Calculated properties

## Hf0.5Zr0.5O2 in the tetragonal P42/nmc structure with Al replacing 3.12% of the cations and H replacing 1.56% of the anions, stress-free, one quasi-random Zr16Hf15AlO63H cell
r2SCAN+rVV10 results
ρ: 8.109 g cm⁻³